99Ru Mössbauer spectroscopy of Ba$_2$ErRuO$_6$ (Fm$\bar{3}$m) was studied in r²SCAN, where its Ru Mössbauer shift δ (w.r.t. Ru metal) equals 0.08 mm/s and its Ru quadrupole coupling constant equals 0.00 mm/s.
Within r²SCAN, 99Ru Mössbauer spectroscopy of Nb$_3$Mo$_2$Ru (P4/mmm) is found to have a Ru Mössbauer shift δ (w.r.t. Ru metal) of -0.02 mm/s, a Ru quadrupole coupling constant of -0.41 mm/s, a V$_{zz}$(Ru) of -5.27 ×10²¹ V/m² and a Ru quadrupolar asymmetry parameter η$_Q$ of 0.00.
Within r²SCAN, 99Ru Mössbauer spectroscopy of SmRuSi (P4/nmm) is found to have a Ru Mössbauer shift δ (w.r.t. Ru metal) of -0.25 mm/s, a Ru quadrupole coupling constant of 0.44 mm/s, a V$_{zz}$(Ru) of 5.71 ×10²¹ V/m² and a Ru quadrupolar asymmetry parameter η$_Q$ of 0.00.
Within r²SCAN, 99Ru Mössbauer spectroscopy of YRuGa$_3$ (Pm$\bar{3}$m) is found to have a Ru Mössbauer shift δ (w.r.t. Ru metal) of -0.42 mm/s, a Ru quadrupole coupling constant of 0.22 mm/s, a V$_{zz}$(Ru) of 2.90 ×10²¹ V/m² and a Ru quadrupolar asymmetry parameter η$_Q$ of 0.00.
Within r²SCAN, 99Ru Mössbauer spectroscopy of V$_2$RuN (P6$_3$/mmc) is found to have a Ru Mössbauer shift δ (w.r.t. Ru metal) of 0.02 mm/s, a Ru quadrupole coupling constant of -0.39 mm/s, a V$_{zz}$(Ru) of -4.99 ×10²¹ V/m² and a Ru quadrupolar asymmetry parameter η$_Q$ of 0.00.
99Ru Mössbauer spectroscopy of SrPuRuO$_6$ (P$\bar{3}$1c) was studied in r²SCAN, where its Ru Mössbauer shift δ (w.r.t. Ru metal) equals 0.00 mm/s, its Ru quadrupole coupling constant equals 0.06 mm/s, its V$_{zz}$(Ru) equals 0.81 ×10²¹ V/m² and its Ru quadrupolar asymmetry parameter η$_Q$ equals 0.87.
Within r²SCAN, 99Ru Mössbauer spectroscopy of RuPt$_2$ (I4/mmm) is found to have a Ru Mössbauer shift δ (w.r.t. Ru metal) of -0.26 mm/s, a Ru quadrupole coupling constant of -0.06 mm/s, a V$_{zz}$(Ru) of -0.78 ×10²¹ V/m² and a Ru quadrupolar asymmetry parameter η$_Q$ of 0.00.
99Ru Mössbauer spectroscopy of Y$_6$RuSe$_5$ (C2/m) was studied in r²SCAN, where its Ru Mössbauer shift δ (w.r.t. Ru metal) equals 0.51 mm/s, its Ru quadrupole coupling constant equals -0.50 mm/s, its V$_{zz}$(Ru) equals -6.41 ×10²¹ V/m² and its Ru quadrupolar asymmetry parameter η$_Q$ equals 0.28.
Within r²SCAN+rVV10, the 99Ru Mössbauer spectrum of Cs3RuCl7 (P4/mbm) is found to have a Ru Mössbauer shift δ (w.r.t. Ru metal) of -0.37 mm/s, a Ru quadrupole coupling constant of 1.73 mm/s, a V$_{zz}$(Ru) of 22.3 ×10²¹ V/m² and a Ru quadrupolar asymmetry parameter η$_Q$ of 0.05.
Within r²SCAN, 99Ru Mössbauer spectroscopy of Sc$_2$RuSnC (P4/mmm) is found to have a Ru Mössbauer shift δ (w.r.t. Ru metal) of -0.29 mm/s, a Ru quadrupole coupling constant of -1.29 mm/s, a V$_{zz}$(Ru) of -16.6 ×10²¹ V/m² and a Ru quadrupolar asymmetry parameter η$_Q$ of 0.00.
Within r²SCAN, the 99Ru Mössbauer spectrum of Ba3SrRu2O9 (P-3m1) is found to have a Ru Mössbauer shift δ (w.r.t. Ru metal) of 0.06 mm/s, a Ru quadrupole coupling constant of -0.07 mm/s, a V$_{zz}$(Ru) of -0.92 ×10²¹ V/m² and a Ru quadrupolar asymmetry parameter η$_Q$ of 0.00.
99Ru Mössbauer spectroscopy of Ti$_3$RuIr$_2$ (P4/mmm) was studied in r²SCAN, where its Ru Mössbauer shift δ (w.r.t. Ru metal) equals 0.11 mm/s, its Ru quadrupole coupling constant equals 0.65 mm/s, its V$_{zz}$(Ru) equals 8.34 ×10²¹ V/m² and its Ru quadrupolar asymmetry parameter η$_Q$ equals 0.00.
Within r²SCAN, 99Ru Mössbauer spectroscopy of ScTaRu (I4/mmm) is found to have a Ru Mössbauer shift δ (w.r.t. Ru metal) of 0.04 mm/s, a Ru quadrupole coupling constant of -0.07 mm/s, a V$_{zz}$(Ru) of -0.93 ×10²¹ V/m² and a Ru quadrupolar asymmetry parameter η$_Q$ of 0.00.
Within r²SCAN, 99Ru Mössbauer spectroscopy of YMg$_3$Ru (P2$_1$/m) is found to have a Ru Mössbauer shift δ (w.r.t. Ru metal) of -0.20 mm/s, a Ru quadrupole coupling constant of 0.89 mm/s, a V$_{zz}$(Ru) of 11.5 ×10²¹ V/m² and a Ru quadrupolar asymmetry parameter η$_Q$ of 0.30.
Within r²SCAN, the 99Ru Mössbauer spectrum of RhTiRuSe4 (Cm) is found to have a Ru Mössbauer shift δ (w.r.t. Ru metal) of -0.69 mm/s, a Ru quadrupole coupling constant of 0.38 mm/s, a V$_{zz}$(Ru) of 4.96 ×10²¹ V/m² and a Ru quadrupolar asymmetry parameter η$_Q$ of 0.41.
Within r²SCAN, 99Ru Mössbauer spectroscopy of Nb$_2$Ni$_2$Ru (P4/mbm) is found to have a Ru Mössbauer shift δ (w.r.t. Ru metal) of -0.11 mm/s, a Ru quadrupole coupling constant of 0.38 mm/s, a V$_{zz}$(Ru) of 4.96 ×10²¹ V/m² and a Ru quadrupolar asymmetry parameter η$_Q$ of 0.00.